Simulation summary

Crystal  Symmetry  Case  Method  Remark  Result
Re diffusion along the coincidence interface of Ru(0001) with Ti-terminated TiN(111)  -  matched at 16:13 surface cells, rotated by 13.9°, TiN strained by 0.3% and 0.3%  PBEsol  the same calculation in r2SCAN missed its lab check; an idealized interface  relative stability of substitutional Re (energy above the lowest-energy Re state there) 0.00 eV; excess energy of the Re_Ru–V_Ru defect complex over the most favorable Re state there 1.84 eV
vitreous SnO2  -  reaction Sn-O + H2 → Sn-H + H-O of one molecule with one Sn-O bond, breaking one 2.05 Å bond, chosen for its low saddle-point energy, between an attacked Sn with 5 O ligands and a leaving O linking 3 Sn at 102° and 131° to the bond  r2SCAN+rVV10  a learned potential made the glass  calculated Eg (Γ point, unreacted cell without the molecule) 1.26 eV; calculated zone-centre energy gap of the cell before the neighbouring molecule reacts 1.46 eV
Ta at the Σ3 (111)[1-10] symmetric tilt grain boundary in bcc W  -  one solute atom per 0.70 nm²  PBEsol  only its sign in r2SCAN was checked against measurements  solute-induced change in the work of separation per solute atom in the Rice-Wang model, lowest-energy site on either fracture surface (negative = embrittling) 0.00 eV
ordered Hf0.5Zr0.5O2  Pc  Rh substituting for Hf (Rh_Hf), polar orthorhombic phase, Hf and Zr in alternate (001) planes, charge -2, spin 1/2, about C1 symmetry, nucleus: O with 2 Zr at 2.05 to 2.17 Å and 1 Hf at 2.09 Å, 2.64 Å from the atom with the most spin  PBEsol on HSE06 geometries  the sign means little, as η is near 1  electric quadrupole interaction constant eQV_zz/h of O-17 1.24 MHz
a-InGaO (In:Ga = 1:5)  -  O atom (bonded to 3 Ga; 3.70 Å from the defect) (the lower in coupling of 2 such) at an O vacancy holding one H (charge -1; as H on metal; the missing O was bonded to 4 Ga; nearest metals Ga at 1.4 Å, Ga at 1.8 Å, Ga at 2.3 Å, Ga at 2.5 Å and Ga at 3.3 Å)  LAK on r2SCAN geometries  such values missed their lab check; a learned potential made the glass; it may ionize in a larger cell; metals trap two of the electrons, and in HSE06 such forms are almost never as stable as charge +1  C_Q (e²qQ/h) of ¹⁷O 2.96 MHz
titanium monosilicide  Pnma  In interstitial migration, a > c > b  r²SCAN  -  magnetic moment of In at the transition state 0 Bohr magnetons; relaxation volume at the saddle point 33.3 Å³; shortest In-Si interatomic distance at the saddle point 2.55 Å; shortest In-Ti interatomic distance at the saddle point 2.62 Å
lead zirconate  Pbam  Cr substituting for Zr (Cr_Zr)  HSE06  less sure for a partly filled d or f shell; the host's gap is unsure; this method missed its lab check  transition level ε(-/2-) measured from the VBM 3.54 eV; transition level ε(-/2-) measured down from the CBM 0.38 eV
the first transition state in the aqueous oxidation of the Ge-Si bond of Ge(SiH3)3-SiH3 (a cluster model of SiGe) by H2O2 with F⁻  -  3 further explicit waters, etchant at 1 mol/L, its parts already together, multistep oxidation; at this point: Si-F forms  B3LYP-D4/C-PCM  -  Ge–Si(leaving group) distance 2.435 Å; imaginary frequency (absolute value) 116 1/cm
gaseous SeHI  -  name: hydridoiodoselenium  binary-encounter-Bethe (BEB) theory on G0W0 levels//ωB97X-D3(BJ)  not checked against measurements  Maxwellian electron-impact ionization rate coefficient at Te = 2 eV 6.1e-16 m³/s; Maxwellian electron-impact ionization rate coefficient at Te = 3 eV 4.2e-15 m³/s; Maxwellian electron-impact ionization rate coefficient at Te = 5 eV 2.3e-14 m³/s; Maxwellian electron-impact ionization rate coefficient at Te = 10 eV 9.6e-14 m³/s
platinum dialuminide  Fm-3m  vacancy-mediated Mn diffusion, replacing aluminum, with an aluminum-site vacancy as its partner  r²SCAN  not checked against measurements; activation energies built on it missed their lab check  migration barrier in all three dimensions 1.03 eV; E_saddle,max (solute hops) − E_min (solute–vacancy pair) 0.71 eV
HCl/α-MoO3(010) adsorption system (7.0 molecules nm⁻², initially clean surface)  -  lateral cell area of 1.29 nm²  r2SCAN+rVV10  a rebuilt layer, which a real surface needn't reach; from a provisional projection; the slab may be too thin  mean H-O ICOHP for added hydrogen bonded to 1 O -8.64 eV; average covalent bond order ICOBI between H and O for newly added H bonded to 1 O 0.67
acac-covered Pt(111)  -  1.29 nm² cell, acac: acetylacetonate  r2SCAN+rVV10//rev-vdW-DF2  not checked against measurements; at best metastable in rev-vdW-DF2  average formation energy per adsorbate at a coverage of 6.2 nm⁻², relative to gas-phase CH4, H2O and H2 6.48 eV